First-principles data

With r²SCAN with hybrid band edges, we obtain for a La0.8Zr0.2O0.97N0.42 gate dielectric on GaN (remark: a learned potential made the glass) a valence band offset (VBO, barrier for holes from GaN into La0.8Zr0.2O0.97N0.42) of -0.922 eV.
With r²SCAN with HSE06 band edges, we obtain for ZrO2 with a Cd3Si overlayer (remark: a learned potential made the glass; doubtful) a barrier height Φ_Bp of 3.953 eV.